[r2SCAN meta-GGA] BaSrSn2 in Amm2: average net Bader charge per Ba atom = 1.16 e, average net Bader charge per Sr atom = 1.35 e, average net Bader charge per Sn atom = -1.26 e
[r2SCAN meta-GGA] Sc6Bi2As in P-62m, #189: average net Bader charge per Sc atom = 1.15 e, average net Bader charge per Bi atom = -2.13 e, average net Bader charge per As atom = -2.63 e
[r2SCAN+rVV10] C8H8Cl3N3O4S2 in P-1: average net Bader charge per C atom = 0.17 e, average net Bader charge per H atom = 0.30 e, average net Bader charge per O atom = -1.39 e, average net Bader charge per N atom = -1.36 e, average net Bader charge per S atom = 3.23 e, average net Bader charge per Cl atom = -0.20 e
[r2SCAN meta-GGA] Mg2Pd3Cu in P-3m1, #164: average net Bader charge per Mg atom = 1.59 e, average net Bader charge per Pd atom = -1.07 e, average net Bader charge per Cu atom = 0.03 e
[r2SCAN+rVV10] LaZrSb2 in R-3m, #166: average net Bader charge per La atom = 1.49 e, average net Bader charge per Zr atom = 1.54 e, average net Bader charge per Sb atom = -1.51 e
[r2SCAN+rVV10] ZrF4·3H2O in P21/c, #14: average net Bader charge per Zr atom = 2.88 e, average net Bader charge per O atom = -1.26 e, average net Bader charge per H atom = 0.65 e, average net Bader charge per F atom = -0.76 e
[r2SCAN meta-GGA] PdAu5Zn6 in Immm, #71: average net Bader charge per Pd atom = -0.46 e, average net Bader charge per Au atom = -0.63 e, average net Bader charge per Zn atom = 0.60 e
[r2SCAN+rVV10] Cs2HgZrSe4 in Fddd, #70: average net Bader charge per Cs atom = 0.81 e, average net Bader charge per Hg atom = 0.25 e, average net Bader charge per Zr atom = 1.87 e, average net Bader charge per Se atom = -0.94 e